First-principles data

When SrZr(AsO4)2 (C2/m, no. 12) is calculated with r2SCAN (remark: has imaginary modes), the largest imaginary phonon frequency is -55 cm^-1, the largest phonon frequency in the Brillouin zone is 964 cm^-1 and the frequency of the highest longitudinal optical (LO) mode at the Γ point is 951 cm^-1.